[RPBE] regular Zn–O bond near the interface between amorphous InGaZnO₄ and amorphous SiO₂ on top of it, 0.6 Å into the amorphous SiO2 from interface 1, total charge 0, reaction: Zn-O + HCl → Zn-Cl + H-O (remark: one path at one site in one model; not checked against measurements): energy of the initial state with respect to the neutral site plus free HCl = 0.48 eV, energy at the top of the minimum-energy path relative to the unreacted neutral site and isolated HCl = 3.44 eV, final-state energy on the reaction path, measured from the unreacted neutral site and isolated HCl = 3.29 eV